Al₃Ni₂ [P3̄m1], vacancy-mediated migration of Ru, substituting for Ni, as a complex with a vacant Ni site / DFT (r2SCAN) / Ru magnetic moment at the saddle point 0 μ_B / saddle-point relaxation volume 7.9 Å³ / minimum Ru-Al distance at the transition state 2.46 Å / minimum Ru-Ni distance at the transition state 2.74 Å
F on O's site in amorphous In-Ga-Zn oxide (In:Ga:Zn = 5:1:3), mean over sites / HSE06 + transition-state theory with r2SCAN prefactors (remark: a learned potential made the glass; not checked against measurements; a lower hop is often missed; one hop doesn't show how mobile it is) / lg of the lowest-barrier F migration-hop rate in s⁻¹, charge +1, at 100 °C -6.5 / lg of the lowest-barrier F migration-hop rate in s⁻¹, charge +1, at 250 °C -0.9 / lg of the lowest-barrier F migration-hop rate in s⁻¹, charge +1, at 400 °C 2.2
aniline adsorbed on bare Ru(10-10), coverage 1.09 per nm², intact / rev-vdW-DF2 (remark: the same calculation in r2SCAN+rVV10 missed its lab check) / adsorption energy, negative when adsorption is favourable -2.94 eV
amorphous In-Ga-Zn-O (In:Ga:Zn = 1:3:6), Ga atom (bonded to 4 O; 2.40 Å from the defect) at interstitial H (charge -1; as a hydroxyl; nearest metals Zn at 2.4 Å, Ga at 2.4 Å, Zn at 2.5 Å, Zn at 2.6 Å and Ga at 2.6 Å) / DFT (r2SCAN) (remark: not checked against measurements; a learned potential made the glass; metals trap two of the electrons, and in HSE06 such forms are almost never as stable as charge +1; includes a lasting rearrangement of the glass; without the cell's charged background, about 0.2 eV higher per unit of positive charge; with the core hole its sign may differ) / initial-state Ga 1s core-level shift (CLS) from the mean Ga binding energy in the defect-free film -0.14 eV / initial-state Ga 1s core-level shift (CLS) from the same atom's binding energy in the pristine structure 0.05 eV